First-principles data

Calculations on tetragonal Hf2Te (I4/mmm) with DFT-PBEsol yield a phonon-limited resistivity at 300 K of 31 μΩ cm.
With DFT-r2SCAN, we obtain for rhombohedral Au2CdSr (R-3m) a volume of 25 Å³/atom.